When TlSe-type In<sub>0.5</sub>Ga<sub>0.5</sub>Te is calculated with HSE, the computed band gap E<sub>g</sub> is 0.00 eV.
We ran r2SCAN+rVV10 on Pr<sub>2</sub>NBr<sub>2</sub>Cl (space group Ibam, no. 72) (remark: 4f levels left out) and found that its computed band gap E<sub>g</sub> is 3.40 eV.
When Mg<sub>2</sub>HgCdS<sub>4</sub> (space group I-42m, no. 121) is calculated with r2SCAN+rVV10, the computed band gap E<sub>g</sub> is 2.01 eV.
We ran QSGW on Mg<sub>2</sub>Al<sub>2</sub>Se<sub>5</sub> (space group P-3m1, no. 164) and found that its computed band gap E<sub>g</sub> is 3.20 eV.